Computed values

| formula | case | theory | av. Ge–F bond distance [Å] | mean Ge–O(hydroxido) bond length [Å] | average Ge–OH₂ bond length [Å] | number of solute–outer water hydrogen bonds with the solute as donor | number of hydrogen bonds accepted from outer-sphere water molecules |
|---|---|---|---|---|---|---|---|
| [GeF3(OH)(H2O)2](aq) | octahedrally coordinated, singlet spin state | B3LYP-D4/C-PCM with 12 explicit outer waters | 1.826 | 1.836 | 1.962 | 4 | 3 |